Task: estimate the MACE-MPA-0 (machine-learned potential) result for orthorhombic Sr2ScNbO6 (strontium scandium niobium oxide) in #38 (+3% isotropic strain within the (010) plane).
Answer: strain energy 17.61 meV/atom and average in-plane stress (tensile positive) 6.296 GPa

Task: estimate the non-SCC DFTB (tight binding) result for low quartz (SiO2) (-1% isotropic strain within the (0001) plane).
Answer: strain energy 0.595 meV/atom and average in-plane stress (tensile positive) -0.797 GPa

Task: estimate the PET-MAD-S 1.6 (machine-learned potential) result for rock-salt PbSe in Fm-3m (-0.8% uniaxial strain along [110]).
Answer: strain energy 0.218 meV/atom and uniaxial stress (tension positive) -0.314 GPa

Q: What does PBE+D4 give for β-NaS in P63/mmc (+1% uniaxial strain along [0001])?
A: The strain energy is 0.327 meV/atom and the uniaxial stress (tension positive) is 0.479 GPa.

Task: estimate the DFT (PBE) result for beta-PbO2 (-3% strain along [001], no Poisson relaxation).
Answer: strain energy 11.36 meV/atom and uniaxial stress (tension positive) -8.082 GPa

Task: estimate the MACE-MPA-0 (machine-learned potential) result for monoclinic Al2TaNbS8 (aluminum tantalum niobium sulfide) in #5 (+3% biaxial strain in (001), no Poisson relaxation).
Answer: strain energy 5.499 meV/atom and average in-plane stress (tensile positive) 0.973 GPa

Task: estimate the PET-OMAD-S (machine-learned potential) result for Cd4SSe2Te in P3m1 (+2% biaxial strain in the (0001) plane).
Answer: strain energy 5.750 meV/atom and average in-plane stress (tensile positive) 1.542 GPa

Q: What does MACE-MPA-0 (machine-learned potential) give for tetragonal ordered EuS0.5Te0.5 in #123 (uniaxial [001] strain of -2%)?
A: The strain energy is 4.132 meV/atom and the uniaxial stress (tension positive) is -2.256 GPa.

Q: What does PET-OMAD-S (machine-learned potential) give for tetragonal NaMgAs (sodium magnesium arsenide) in #129 (-2.25% biaxial strain in (001), no Poisson relaxation)?
A: The strain energy is 6.504 meV/atom and the average in-plane stress (tensile positive) is -2.108 GPa.

Task: estimate the DFT (PBEsol) result for monoclinic ZnMgSi2O6 in #15 ([100]–[010] shear strain: +0.75%).
Answer: strain energy 0.122 meV/atom and τ_shear 0.460 GPa

Task: estimate the DFT (PBE) result for monoclinic RuZrGe2Si2 in #5 (uniaxial [010] strain of -2%).
Answer: strain energy 2.328 meV/atom and uniaxial stress (tension positive) -2.403 GPa

Task: estimate the DFT-LDA result for tetragonal Ba2ZrSnO6 (barium zirconium tin oxide) in #123 (uniaxial [110] strain of +2%).
Answer: strain energy 4.504 meV/atom and uniaxial stress (tension positive) 5.141 GPa